HfO2(-111) (monoclinic, hydroxylated, 2.3 terminal OH nm⁻² + 2.3 bridging OH nm⁻²), surface Hf atom (bonded to 6 O, and to Br of the adsorbate; 1.7 Å below the adsorbate-free surface's top heavy atom; one of 2 alike) beside the adsorbed product of the step O-H* + HfBr4 → O-HfBr3* + HBr, coverage 0.76 per nm²; r2SCAN ΔSCF on r2SCAN+rVV10 geometries (remark: its lab check passed, but had no case like this; its calibration, in a metal, may not carry over; the product may have lower forms; less sure for a transition metal in a compound); BE(Hf 4f7/2) relative to E_vac of the surface prior to adsorption (single-line experimental calibration): 21.43 eV
(101)-oriented α-cristobalite SiO2 with a single-silanol surface concentration of 4.9 × 10¹⁴ cm⁻², Hf atom (in C6H20HfN3O3Sn; bonded to 3 O and N, and to 2 O of the surface) of the adsorbed product of the step Hf-O-H* + Sn(NMe2)4 → Hf-O-Sn(NMe2)3* + HNMe2 (earlier: HfCl4 binds at O-H and loses Cl as HCl, then H2O replaces the grafted group's Cl with OH, releasing HCl (three times)), coverage 0.61 per nm²; HSE06 ΔSCF on r2SCAN+rVV10 geometries (remark: its lab check passed, but had no case like this; its calibration, in a metal, may not carry over; the product may have lower forms; less sure for a transition metal in a compound); BE(Hf 4f7/2) relative to E_vac of the surface prior to adsorption (single-line experimental calibration): 22.28 eV
bare alpha-Al2O3 (0001), Hf atom (bonded to 4 N, and to 3 O of the surface) of intact adsorbed Hf(NEtMe)4, coverage 0.73 per nm²; r2SCAN ΔSCF on r2SCAN+rVV10 geometries (remark: its lab check passed, but had no case like this; its calibration, in a metal, may not carry over; less sure for a transition metal in a compound); BE(Hf 4f7/2) relative to E_vac of the surface prior to adsorption (single-line experimental calibration): 21.94 eV
β-Si3N4(0001) slab terminated by 6.0 NH2 and 6.0 NH per square nanometer of surface, Hf atom (in H4HfN2; bonded to 2 N, and to 4 N of the surface) of the adsorbed product of the step N-H* + N-Hf(NH2)3* → (N)2Hf(NH2)2* + NH3 (earlier: HfCl4 binds at N-H and loses Cl as HCl, then NH3 replaces the grafted group's Cl with NH2, releasing HCl (three times)), coverage 0.67 per nm²; r2SCAN ΔSCF on r2SCAN+rVV10 geometries (remark: its lab check passed, but had no case like this; its calibration, in a metal, may not carry over; the product may have lower forms; less sure for a transition metal in a compound); BE(Hf 4f7/2) relative to E_vac of the surface prior to adsorption (single-line experimental calibration): 19.41 eV